DFT results

Calculations on Co4 Sn2 Ti1 V1 (P4/mmm) (1/1 superlattice) with PET-OMat-S (machine-learned potential) yield a bulk modulus of 166 GPa.